Calculated properties

According to r²SCAN, MnSe$_7$Y$_4$ in Cm has a TDDFT absorption depth at 30.4 nm of 30.1 nm, a TDDFT absorption depth at 58.4 nm of 27.1 nm, a TD-DFT reflectivity R at λ = 30.4 nm of 0.78 % and a TD-DFT reflectivity R at λ = 58.4 nm of 3.9 %.
At the r²SCAN level, CaSe$_8$V$_4$ in F-43m shows a TDDFT absorption depth at 30.4 nm of 66.6 nm, a TDDFT absorption depth at 58.4 nm of 18.1 nm, a TD-DFT reflectivity R at λ = 30.4 nm of 0.15 % and a TD-DFT reflectivity R at λ = 58.4 nm of 7.9 %.
According to r²SCAN, C$_2$UZr in R-3m has a TDDFT absorption depth at 30.4 nm of 11.0 nm, a TDDFT absorption depth at 58.4 nm of 11.0 nm, a TD-DFT reflectivity R at λ = 30.4 nm of 4.3 % and a TD-DFT reflectivity R at λ = 58.4 nm of 9.5 %.
At the r²SCAN level, Be$_4$Co in I4/m shows a TDDFT absorption depth at 30.4 nm of 51.0 nm, a TDDFT absorption depth at 58.4 nm of 13.0 nm, a TD-DFT reflectivity R at λ = 30.4 nm of 0.45 % and a TD-DFT reflectivity R at λ = 58.4 nm of 18.5 %.